Calculated properties

Crystal	Space group	Case	Method	Atomic volume [Å^3/atom]
titanium platinum sulfide TiPt2S6	R-3	3 GPa	PET-OMat-S+D3(BJ) (machine-learned potential)	17.2